DFT results

crystal; case; method; remark; IS energy referenced to the separated reactants, neutral site and gas-phase H2O [eV]; energy of the transition state with respect to the neutral site plus free H2O [eV]; EFS − E(site⁰) − E(H2O, gas) [eV]
an O vacancy near the interface of SiO2 on the polar faces of 4H-SiC (model 3); 0.6 Å into the amorphous SiO2 from interface 2, the C face, (000-1), of 4H-SiC against SiO2, total charge 0, reaction: Si-C + H2O → Si-OH + H-C; HISS; "one path at one site in one model; the bonds that change differ from those named; may include a change elsewhere in the stack; not checked against measurements"; -0.17; 2.97; -0.33